Calculated properties

1. L10 FePd: r²SCAN absorption of a small sphere in water (400 to 700 nm) 16 μm²/μm³, absorption of a small sphere in water (700 to 1350 nm) 5.1 μm²/μm³
2. YFe5 (space group F-43m): r²SCAN absorption of a small sphere in water (400 to 700 nm) 14 μm²/μm³, absorption of a small sphere in water (700 to 1350 nm) 3.5 μm²/μm³
3. Ho3Os4Si13 (space group Pm-3n, no. 223): r²SCAN absorption of a small sphere in water (400 to 700 nm) 8.9 μm²/μm³, absorption of a small sphere in water (700 to 1350 nm) 4.2 μm²/μm³
4. Al3CHf5 (space group P63/mcm, no. 193): r²SCAN absorption of a small sphere in water (400 to 700 nm) 17 μm²/μm³, absorption of a small sphere in water (700 to 1350 nm) 5.3 μm²/μm³